Computed values

[ωB97M-V//ωB97X-D3(BJ)] gas-phase dissociative ionization e⁻ + SiMe3(NEt2) → SiMe3 + NEt2⁺ (rearranged) + 2 e⁻ (remark: not checked against measurements): thermochemical threshold E_th(0 K) = 9.20 eV
[transition-state theory on HSE06-D3(BJ)//r²SCAN+rVV10] methylated a-SiO2 (SiOCH model) with 2.8 Si-CH3 and 1.4 OH per nm², reaction [C4H12NSi]* + Ru(tmm)(CO)3 → [C4H12NSi]Ru(tmm)(CO)2* + CO (Ru(tmm)(CO)3 = tricarbonyl(trimethylenemethane)ruthenium) at a full inhibitor layer of bis(dimethylamino)dimethylsilane (bound by SiMe2(NMe2)2 + H* → SiC4H12N* + C2H7N; 0.7 per nm²), 1.45 nm² cell, gas at 10 Pa (remark: not checked against measurements; an unconfirmed saddle; one patch of a glass that a learned potential made; the slab may have a lower form; with estimated vibrations): log10(net TOF / s⁻¹) at 150 °C, without competing reactions = -18.2, log10(net TOF / s⁻¹) at 250 °C, without competing reactions = -14.8, log10(net TOF / s⁻¹) at 350 °C, without competing reactions = -12.5
[harmonic transition-state theory on RPBE//rev-vdW-DF2] CO(ads) → C(ads) + O(ads) on Ru(10-11): log10(k_1/s⁻¹), forward step, T = 200 °C = -5.6, log10(k_1/s⁻¹), forward step, T = 300 °C = -2.5, log10(k_1/s⁻¹), forward step, T = 400 °C = -0.3, log10(k_rev/s⁻¹) at 300 °C, per site at unit coverages = -6.4, log10 γ at 300 °C, γ = reaction probability per gas-surface collision = -4.5
[LAK on r²SCAN geometries] InGaZnO4 (amorphous, quench rate = 270 K/ps), O atom (bonded to 1 In and 2 Ga; 2.66 Å from the defect) at interstitial H (charge -1; as H on metal; nearest metals Zn at 1.6 Å, Zn at 2.0 Å, In at 2.7 Å, Ga at 2.8 Å and Zn at 3.1 Å) (remark: such values missed their lab check; a learned potential made the glass; usually not the lowest form at this charge; includes a lasting rearrangement of the glass): ¹⁷O quadrupolar coupling constant C_Q = 5.19 MHz
[B2GP-PLYP-D3(BJ)//ωB97X-D3(BJ)] SH⁺ + Al(SH)2 + 2e⁻ fragmentation channel of gas-phase Al(SH)3 under electron impact (remark: not checked against measurements): thermochemical threshold E_th(0 K) = 14.19 eV
[rev-vdW-DF2] reaction Ni(tmeda)Cl2* → Ni(tmeda)Cl* + Cl* on Al/Ni-terminated NiAl(110), tmeda: tetramethylethylenediamine (remark: this method missed its lab check; further bonds break past the saddle): E_TS − E_IS, with the adsorbed reactant as initial state = 0.23 eV, transition-state energy relative to the gas-phase reactant = -1.39 eV
[PBE0-D3(BJ)//ωB97X-D3(BJ)] gaseous BFI, name: fluoroiodoboron (remark: not checked against measurements): vertical ionisation energy (VIE) = 8.84 eV, vertical electron affinity EA_v = 0.88 eV, EA_ad = 1.76 eV, vertical detachment energy of the anion = 3.00 eV
[RPBE//rev-vdW-DF2] the reaction Al(Me-amd)(C2H5)2* → Al(Me-amd)(C2H5)* + C2H5* on Al/Co-terminated CoAl(110), Me-amd: N,N'-dimethylacetamidinate (remark: this method puts whole depositions too far uphill): Δ_rE for separately adsorbed species = -0.66 eV
[RPBE on PBEsol geometries] tungsten (W) (space group Im-3m, #229), F interstitial at the 1/2⟨111⟩ edge dislocation, Burgers vector 1/2⟨111⟩, line along ⟨112⟩, glide plane (110), one defect per 7.7 Å of line (remark: the same calculation in r2SCAN missed its lab check): defect–dislocation interaction energy, with attraction counted as positive = 3.77 eV
[B2GP-PLYP-D3(BJ)//ωB97X-D3(BJ)] gas-phase dissociation GaMe(OH2) → GaMe + H2O (remark: not checked against measurements): bond cleavage energy at 0 K = 0.20 eV
[r²SCAN] titanium disilicide (TiSi2) (space group Fddd, #70), with a the shortest axis and c the longest (remark: not checked against measurements): area-normalized bulk ballistic conductance G_bal/A along [010] at 300 K = 0.594 ×10¹⁵ S/m²
[r²SCAN+rVV10] N/Mo(110) with 1.2 N atoms nm⁻² adsorbed on the originally clean surface, 0.84 nm² cell: Q_Bader (mean, before modification) of surface Mo that ends up bonded to 1 added N = -0.07 e, mean net atomic charge (Bader) after modification, surface Mo with 1 added N neighbors = 0.40 e, initial mean bond distance to back-bonded Mo neighbours, intact bonds, for surface Mo that takes up 1 added N = 2.695 Å, post-modification average Mo–Mo back-bond distance (unbroken bonds) at surface Mo sites with 1 added N = 2.724 Å
[ωB97M-V//ωB97X-D3(BJ)] reactant complex of the gas-phase abstraction Co(tmeda)Cl2 + SiH3 → Co(tmeda)Cl + SiH3Cl, triplet; tmeda: tetramethylethylenediamine (remark: not checked against measurements; spin-contaminated): enthalpy relative to the separated reactants at 298 K = -90.1 kJ/mol
[HSE06 ΔSCF on r²SCAN+rVV10 geometries] clean a-HfO2 slab (remark: its lab check passed, but had no case like this; one small patch, and a learned potential made the glass): E_B(O 1s) (interior site ~5 Å deep, E_vac = 0, calibrated to one experimental line) = 535.62 eV
[PBEsol on r²SCAN geometries] m-HfO2(010) between two W(110) contacts (5.6 extra O/nm²), model's 13 O atoms bonded to two Hf and two W in the monoclinic HfO2(010) in a stack (remark: atoms' shifts narrowly missed their lab check; one small model of the interface; the shift's zero is unsure by a few tenths of an eV): average initial-state O 1s core-level shift relative to the mean binding energy 3–5.5 Å from the metal in monoclinic HfO2(010) = 0.50 eV, lowest value of the initial-state contribution to the O 1s binding energy shift, measured from the mean line in monoclinic HfO2(010) at a distance of 3 to 5.5 Å from the metal = 0.14 eV, highest O 1s binding energy shift excluding final-state effects, measured from the average line 3 to 5.5 Å away from the metal in monoclinic HfO2(010) = 0.79 eV
[r²SCAN] antipolar orthorhombic (Pbca) HfO2 with Dy on 6.25% of the cation sites and compensating vacancies on 1.56% of the O sites, stress-free, one quasi-random Hf30Dy2O63 cell (remark: not checked against measurements): energy above the polar orthorhombic phase (Pca2_1) = -12.7 meV per formula unit
[r²SCAN+rVV10] phosphosilicate glass (PSG) with P:Si = 1:8 (Si32P4O74 model), reaction Si-O + NH3 → Si-NH2 + H-O of one molecule with one Si-O bond, at one 1.62 Å bond picked as typical, with the attacked Si bonded to 4 O, and the leaving O to 2 Si at an angle of 131° to the bond (remark: this method missed its lab check on reaction energies; the glass is a bond-switching model): reaction energy relative to the gas-phase molecule and the pristine glass (negative = exothermic) = 0.92 eV
[scalar-relativistic r²SCAN] isolated neutral Ti–Ba diatomic system, lowest electronic state found, spin-unrestricted (remark: spin-contaminated, so the true ground state's may differ): net number of unpaired electrons at 0.45 Å = 2
[rev-vdW-DF2] the reaction NbF5* + H* → NbF4* + HF* on Si-terminated NbSi2(10-12) (remark: this method puts whole depositions too far uphill): Δ_rE for separately adsorbed species = 0.79 eV
[HSE] m-zirconium oxide, F interstitial, net spin 2 μB at charge +1 and 1 μB at charge 0, in a metastable form at charge +1 (remark: the same atoms are lower as another defect): generalized coordinate change ΔQ, charge states +1/0 = 2.44 amu^½ Å, max. atomic displacement, +1/0 = 0.14 Å
[PBEsol + a Boltzmann size-effect model] NbAu2 (space group P6/mmm, #191), (10-10) top surface, current in that plane and perpendicular to [0001], single crystal with fully diffuse surfaces (remark: not checked against measurements; its bulk resistivity comes from a calculation that missed its lab check; the phonons aren't converged; the lattice has imaginary phonons at 295 K in one or more functionals): resistivity at 295 K for a film thickness of 5 nm = 46.9 μΩ cm, resistivity at 295 K for a film thickness of 10 nm = 36.5 μΩ cm, resistivity at 295 K for a film thickness of 20 nm = 30.5 μΩ cm
[HSE06 on r²SCAN geometries] silicon (Si) (space group Fd-3m, #227), Al substituting for Si at the interstitial-type Frank partial, Burgers vector 1/3⟨111⟩, line along ⟨110⟩, fault plane (111), core structure: 5/7 ring, with every atom fourfold, one defect per 15.4 Å of line (remark: the same calculation in r2SCAN missed its lab check): defect–dislocation binding energy for q = -1, positive for attraction = 0.69 eV
[r²SCAN] TaN (space group P-6m2), free-standing 0.44 nm diameter [0001] nanowire, 4 atoms per repeat, as Ta2N2 (remark: not checked against measurements; magnetic here, unlike the bulk, perhaps spuriously): E − E_bulk per atom at 0 K = 2.209 eV atom⁻¹, (E − E_bulk)/A at 0 K (A the nominal surface area) = 3.58 J m-2
[HSE06 (relaxed in HSE06)] F at an interstitial site in amorphous In-Zn oxide (In:Zn = 5:1 at. ratio), at a site where it rests at charge -1 as a fluoride ion, with F bonded to In at 2.16 Å, In at 2.40 Å, In at 2.47 Å, In at 2.50 Å, Fermi level at the conduction band minimum, against ½F2 (remark: a learned potential made the glass; not checked against measurements; one site in one model): energy of formation for charge state -1 = -2.26 eV